## bixbyite In2O3 [Ia-3], O interstitial, charge +1, spin 1/2, about C1 symmetry, nucleus: In with 6 O at 2.16 to 2.23 Å, 4.69 Å from the atom with the most spin
hybrid DFT (HSE06) results
remark: the isotropic part lacks core polarization
smallest-magnitude principal value of the ¹¹⁵In hyperfine tensor: -4.14 MHz
principal ¹¹⁵In hyperfine coupling constant of intermediate magnitude: -5.17 MHz
A(¹¹⁵In) principal value (largest in magnitude): -5.34 MHz

## clean Co(0001), acetylacetone (enol) adsorbed, 0.84 nm² surface unit cell
rev-vdW-DF2//r2SCAN+rVV10 results
remark: this method missed its lab check on desorption
molecular ΔE_ads (negative for binding): -1.01 eV

## GaP [F-43m], interstitial Li at the (110) antiphase boundary, after a lateral shift from the ideal structure, charge state +1
r2SCAN (VASP) results
remark: not checked against measurements
E_seg at the most favorable fault site, negative for attraction to the fault: 0.139 eV
E_seg at the most stable site near the fault, negative for binding: -0.012 eV

## P at the Σ5 (001) twist grain boundary in fcc Cu, one segregated atom for every 0.64 nm² of boundary
RPBE results
remark: only its sign in r2SCAN was checked against measurements
solute-induced change in the work of separation per solute atom in the Rice-Wang model, solute staying where cleavage leaves it (negative = embrittling): -0.33 eV

## dissociative (e,2e) reaction of gas-phase AsClBr leading to neutral AsBr and the Cl⁺ ion
ωB97M-V//ωB97X-D3(BJ) results
remark: not checked against measurements
thermochemical reaction threshold ΔE(0 K): 16.13 eV

## the gas-phase dissociative ionization e⁻ + Sb(OH)3 → Sb(OH)2 + OH⁺ + 2 e⁻
B2GP-PLYP-D3(BJ)//ωB97X-D3(BJ) results
remark: not checked against measurements
thermochemical reaction threshold ΔE(0 K): 16.75 eV

## non-crystalline Ga-Zn oxide of metal composition Ga:Zn = 2:1, H atom (neighbours Zn at 1.77 Å (which has 4 O), Ga at 1.95 Å (4 O); nearest O at 2.10 and 2.25 Å) with the most spin in its sphere at an O vacancy holding two H (charge +1; as two H on metals; the missing O was bonded to 2 Ga and 2 Zn; nearest metals Ga at 2.2 Å, Zn at 2.4 Å, Ga at 2.4 Å, Zn at 2.6 Å and Ga at 3.6 Å)
DFT (r2SCAN) results
remark: a learned potential made the glass; this form is never the stable one in HSE06
s-channel spin population in the atom's projector augmented-wave sphere: 0.222 electrons

## Hf0.5Zr0.5O2 + 6.25 at.% Ga + 6.25 at.% Ta (cation basis), orthorhombic Pbca, antipolar, no applied stress, one SQS realization with cell contents Hf14Zr14Ga2Ta2O64
DFT-PBEsol results
remark: not checked against measurements
pseudocubic lattice parameter, shortest axis: 4.982 Å
intermediate-length cell edge in the pseudocubic setting: 5.040 Å
longest pseudocubic lattice constant: 5.209 Å

## initially clean Ru(0001) after adsorption of 15.9 Br atoms per nm², removal of one surface atom as RuBr2(g), surface unit cell of 0.76 nm²
RPBE//r2SCAN+rVV10 results
remark: not checked against measurements; a rebuilt layer, which a real surface needn't reach; an upper bound
energy cost of removal at the easiest site found, with any ligands abstracted from the surface: 0.95 eV

## gas-phase dissociative ionization e⁻ + BMeCl → BMe⁺ + Cl + 2 e⁻
B2GP-PLYP-D3(BJ)//ωB97X-D3(BJ) results
remark: not checked against measurements
thermochemical reaction threshold ΔE(0 K): 12.73 eV

## Hf(OiPr)4 adsorbed on amorphous SiO2 with 4.1 Si-CH3 per nm², coverage 0.34 per nm², reacted: split into HfC9H21O3 (on O) and C3H7O (on Si), 1 Hf-O bond opened
RPBE-D3//r2SCAN+rVV10 results
remark: not checked against measurements; one small patch, and a learned potential made the glass; counts from the monomer, though the vapour can be largely dimers; other products may be lower
reactive adsorption energy from the gas (negative if exothermic): -1.57 eV

## amorphous InGaZnO4 of low density (4.75 g/cm³), O atom (bonded to 1 In, 2 Ga and 1 Zn; to 1 In and 2 Ga without the defect; 2.88 Å from the defect) at an O vacancy holding one H (charge +1; as H on metal; the missing O was bonded to 1 In and 2 Ga; nearest metals In at 2.0 Å, Ga at 2.7 Å, Ga at 2.9 Å, Zn at 3.2 Å and Zn at 3.3 Å)
DFT (r2SCAN) results
remark: such values missed their lab check; a learned potential made the glass; includes a lasting rearrangement of the glass
electric quadrupole coupling constant C_Q of the O-17 nucleus: -3.73 MHz
electric field gradient asymmetry parameter: 0.39

## BuNH2 adsorbed on bare β-Mo2N(001), adsorbed as the whole molecule, 0.69 per square nanometre
r2SCAN+rVV10 results
remark: this method missed its lab check; the surface is metastable, as it has a lower form
adsorption energy, defined as E(adsorbate/surface) − E(surface) − E(free adsorbate): -1.80 eV

## an O vacancy near the interface of Al2O3 on 4H-SiC(0001), 2.9 Å into the amorphous Al2O3 from interface 1, the Si face, (0001), of 4H-SiC against Al2O3, at a site bonded to 3 Al
hybrid DFT (HSE06) results
remark: one site in one model; includes a wider rearrangement of the stack; not converged with the cell's size; a lower structure may be missing; this method missed its lab check; includes rebonding
ΔQ (+2/0): 20.3 amu^½ Å

## amorphous Al2O3 with 7.2 OH per nm², reaction O-H* + BCl3 → O-BCl2* + HCl, 1.11 nm² cell
rev-vdW-DF2//r2SCAN+rVV10 results
remark: r2SCAN+rVV10 missed its lab check on barriers; a lower path may exist; one patch of a glass that a learned potential made; other bonds change too; the saddle may be that of another motion; the slab has a lower form
transition-state energy referenced to the reactants at infinite separation: -0.89 eV

## a-HfO2 (6.7 OH/nm²), HfCl4 adsorbed on a full inhibitor layer of trimethoxy(propyl)silane (bound by Si(nPr)(OMe)3 + H* → SiC5H13O2* + CH4O; 2.5 per nm²), less one molecule per cell,, 1.19 nm² surface unit cell
HSE06-D3(BJ)//r2SCAN+rVV10 results
remark: not checked against measurements; includes a rearrangement of the surface; one patch of a glass that a learned potential made
molecular ΔE_ads (negative for binding): -1.97 eV